When the point defect Re$_{\mathrm{Co}}$ in B20 CoSi (P2$_{1}$3, cubic) is calculated with GGA-PBEsol (remark: not checked against measurements), the relaxation volume ΔV$_{rel}$ is 8.3 Å^3, the solute local moment is 0.0 Bohr magnetons, the defect-induced magnetic moment change ΔM is 0.0 Bohr magnetons, the strain derivative of the formation energy under tensile biaxial strain in the (001) plane is -152 meV/% and the slope of defect formation energy vs. axial tensile strain, uniaxial stress in the [100] direction is -55 meV/%.
When the point defect Si$_{\mathrm{i}}$ in 4H-SiC (in its lowest form at each charge) is calculated with HSE (remark: not checked against measurements), the relaxation volume in charge state +2 with the Fermi level at the valence band maximum is 11.4 Å^3, the relaxation volume in charge state +2 with the Fermi level at the conduction band minimum is 12.2 Å^3, the dΔE_f/dε for (001) in-plane biaxial strain (positive in tension), q = +2, ε$_{F}$ = 0 at the VBM is -287 meV/% and the dE^f/dε under [100] uniaxial tension, charge state +2, E$_{F}$ = E$_{V}$ is -114 meV/%.
We ran RPBE on W on Au's site in Au (Fm-3m) (remark: the same calculation in PBEsol missed its lab check) and found that its relaxation volume ΔV$_{rel}$ is -1.8 Å^3, its strain derivative of the formation energy under tensile biaxial strain in the (111) plane is 8 meV/% and its slope of defect formation energy vs. axial tensile strain, uniaxial stress in the [100] direction is 1 meV/%.
We ran DD-r2SCAN on a H$_{\mathrm{i}}$-C$_{\mathrm{O}}$ pair in HfZrO$_{4}$ (Pc, monoclinic) (an ordered alloy, in its lowest form at each charge) (remark: not checked against measurements) and found that its relaxation volume in charge state +1 with the Fermi level at the valence band maximum is 6.4 Å^3, its relaxation volume in charge state +1 with the Fermi level at the conduction band minimum is 8.6 Å^3, its dΔE_f/dε for (001) in-plane biaxial strain (positive in tension), q = +1, ε$_{F}$ = 0 at the VBM is -93 meV/% and its dE^f/dε under [100] uniaxial tension, charge state +1, E$_{F}$ = E$_{V}$ is 11 meV/%.
We ran HSE on the point defect As$_{\mathrm{N}}$ in 2H-AlN (in its lowest form at each charge) (remark: not checked against measurements) and found that its relaxation volume in charge state +1 with the Fermi level at the valence band maximum is 16.4 Å^3, its relaxation volume in charge state +1 with the Fermi level at the conduction band minimum is 23.4 Å^3, its dΔE_f/dε for (001) in-plane biaxial strain (positive in tension), q = +1, ε$_{F}$ = 0 at the VBM is -326 meV/% and its dE^f/dε under [100] uniaxial tension, charge state +1, E$_{F}$ = E$_{V}$ is -116 meV/%.
We ran HSE on the point defect P$_{\mathrm{i}}$ in β-Si$_{3}$N$_{4}$ (P6$_{3}$/m, hexagonal) (in the lowest form on its migration path) (remark: a rival form or path lies close; not checked against measurements) and found that its relaxation volume in charge state +1 with the Fermi level at the valence band maximum is 4.5 Å^3 and its relaxation volume in charge state +1 with the Fermi level at the conduction band minimum is 6.8 Å^3.
When the point defect Mg$_{\mathrm{i}}$ in baddeleyite (ZrO$_{2}$) (in the lowest form on its migration path) is calculated with r²SCAN (remark: a rival form or path lies close; not checked against measurements), the relaxation volume in charge state +2 with the Fermi level at the valence band maximum is 7.1 Å^3 and the relaxation volume in charge state +2 with the Fermi level at the conduction band minimum is 7.3 Å^3.
We ran HSE on C on O's site next to interstitial Li in monoclinic HfO2 (P21/c) (in its lowest form at each charge) (remark: not checked against measurements) and found that its relaxation volume in charge state +1 with the Fermi level at the valence band maximum is 9.8 Å^3, its relaxation volume in charge state +1 with the Fermi level at the conduction band minimum is 9.8 Å^3, its dΔE_f/dε for (001) in-plane biaxial strain (positive in tension), q = +1, ε$_{F}$ = 0 at the VBM is -32 meV/% and its dE^f/dε under [100] uniaxial tension, charge state +1, E$_{F}$ = E$_{V}$ is 28 meV/%.
When Sb on N's site in wurtzite GaN (P63mc) (in its lowest form at each charge) is calculated with r²SCAN (remark: the spin is unsure; not checked against measurements), the relaxation volume in charge state +2 with the Fermi level at the valence band maximum is 24.1 Å^3, the relaxation volume in charge state +2 with the Fermi level at the conduction band minimum is 35.5 Å^3, the dΔE_f/dε for (001) in-plane biaxial strain (positive in tension), q = +2, ε$_{F}$ = 0 at the VBM is -421 meV/% and the dE^f/dε under [100] uniaxial tension, charge state +2, E$_{F}$ = E$_{V}$ is -142 meV/%.
When interstitial N in bixbyite In2O3 (Ia-3) (in the lowest form on its migration path) is calculated with r²SCAN (remark: a rival form or path lies close; not checked against measurements), the relaxation volume in charge state +3 with the Fermi level at the valence band maximum is 17.5 Å^3 and the relaxation volume in charge state +3 with the Fermi level at the conduction band minimum is 33.7 Å^3.
When substitutional Te solute on the Si site at a coherent (111) twin boundary in Si (Fd$\bar{3}$m, cubic) (charge 0) is calculated with r2SCAN (VASP), the V$_{rel}$ (far from the fault) is 10.8 Å^3.
When the point defect As$_{\mathrm{O}}$ in wurtzite ZnO (in its lowest form at each charge) is calculated with DD-r2SCAN (remark: not checked against measurements), the relaxation volume in charge state +1 with the Fermi level at the valence band maximum is 17.5 Å^3, the relaxation volume in charge state +1 with the Fermi level at the conduction band minimum is 20.0 Å^3, the dΔE_f/dε for (001) in-plane biaxial strain (positive in tension), q = +1, ε$_{F}$ = 0 at the VBM is -218 meV/%, the lowest slope of formation energy vs. tensile strain among defect orientations, uniaxial stress along [100], charge +1, Fermi level at the valence band maximum is -84 meV/% and the upper limit over orientations of the formation energy vs. tensile strain slope, uniaxial stress along [100], charge +1, Fermi energy at the valence band edge is -47 meV/%.